Crystal; Space group; Case; Theory; Remark; Result; measured
PtAgCuAl; Pmmm; +2.4% uniaxial deformation along [001]; DFT-PBE; -; "maximum distance from Cu to its first-shell neighbors 2.890 Å; average transverse strain -0.729 %"; -
wurtzite ZnS; P63mc; -; DFT-PBEsol; -; "density ρ 4.221 g cm⁻³; mean distance to the closest neighbouring atom 2.317 Å; cell parameter a 3.778 Å; c 6.201 Å; mean S-site bond distance (CN = 4) 2.318 Å"; density 4.09 g/cm³ (wurtzite 2H, X-ray density), a = 3.822, c = 6.259 Å (hexagonal)
LaFeS3; R3m; at p = 1.5 GPa; DFT-PBE; -; V/N 19.2 Å³/atom; -
cubic ZrO2; Fm-3m; -; DFT-PBE; -; "density ρ 6.104 g cm⁻³; mean distance to the closest neighbouring atom 2.216 Å; cell parameter a 5.118 Å; mean Zr-site bond distance (CN = 8) 2.216 Å"; density 5.9 g/cm³ (cubic, stabilised with CaO), a = 5.11 Å (cubic)
Au2Pb; Fd-3m; ε_biax = +2% in the (001) plane; revPBE; without LO-TO splitting; highest-frequency Γ mode without LO–TO splitting 157 cm-1; -
BaPbO2S; P4/mmm; -; DFT-PBEsol; doubtful; density of electronic states g(E) within roughly 0.2 eV on either side of the Fermi level 0.293 states/eV per atom; -
LuVS4; I41/amd; -; DFT-HSE06; -; calculated band-gap energy 1.37 eV; -
Al4P2AsSb; Cm; -; DFT-HSE06; -; calculated smallest valence-to-conduction band gap at the same k-point 1.472 eV; -
Ag2PdSn; P3m1; -; DFT-PBEsol; -; formation energy -0.05 eV per atom; -
HgZn2SeTe2; P3m1; +1.5% biaxial strain in the (10-10) plane; DFT-PBEsol; doubtful: the gap is so narrow that the bands may be crossed or inverted; calculated band-gap energy 0.02 eV; -
CaZnO2; C2/m; -; MACE-MPA-0 (machine-learned potential); -; lowest Γ-point phonon frequency excluding acoustic modes (imaginary reported as negative) -91.66 cm-1; -
B2TaNbO8; I-4m2; +2% uniaxial deformation along [110]; DFT (LDA); -; "hole effective mass (harmonic mean over directions) 1.825 mₑ; energy difference ΔE with respect to the unstrained lattice 2.624 meV per atom; uniaxial stress (+ tensile, − compressive) 5.309 GPa"; -
WTeO6; P4cc; -; DFT-PBEsol; doubtful: the gap is so narrow that the bands may be inverted; electron effective mass 0.31 mₑ; -
alpha-Ti; P63/mmc; +3% uniaxial strain along [11-20]; DFT-PBEsol; -; "c 4.540 Å; density ρ 4.740 g cm⁻³; mean distance to the closest neighbouring atom 2.817 Å; minimum first-shell distance around Ti 2.817 Å; maximum distance from Ti to its first-shell neighbors 2.984 Å; average transverse strain -1.065 %"; "unstrained Ti (P63/mmc): density 4.55 g/cm³ (293 K); unstrained Ti (hcp, P63/mmc): a = 2.95, c = 4.67 Å"
WMoTe4; -; sheet, +1.6% biaxial strain in its plane; HSE06@PBE; -; conduction band minimum below the vacuum level 3.41 eV; -
InGa3Se4; P3m1; -; DFT (LDA); -; "hole effective mass (harmonic mean over directions) 0.124 mₑ; shear modulus (VRH average) 21.46 GPa; Young's modulus E in the Hill approximation 54.01 GPa; elastic constant C11 91.90 GPa; elastic constant C12 29.58 GPa"; -